Computed values

[PBE0] fluorite terbium(IV) oxide in Fm-3m, 4f electrons treated as valence: spin contribution to the Tb magnetic moment = 6.61 μB; vs expt.: ordered moment = 6.25 μB (for Tb)
[optB88-vdW] hcp elemental terbium (remark: 4f moments left out): spin contribution to the Tb magnetic moment = 0.00 μB; vs expt.: ordered moment = 9.5 μB (hcp, for Tb, neutron diffraction)